First-principles data

At the r2SCAN level, a Sb substitutional (Sb_Ge) in germanium-I (at the measured lattice, charge +1, atom: Ge with 3 Ge at 2.44 to 2.45 Å and 1 Sb at 2.62 Å, 2.6 Å from the defect) shows a Bader charge of Ge (ground state) of 0.00 e and a change in the Bader charge of Ge (from the perfect crystal) of 0.00 e.